DFT results

NiSi2 (nickel disilicide) [Fm-3m], free-standing [110] nanowire (d = 1.97 nm), 89 atoms per repeat, as Ni30Si59 by RPBE on rescaled r²SCAN geometries → DOS at E_F 0.288 states/(eV atom)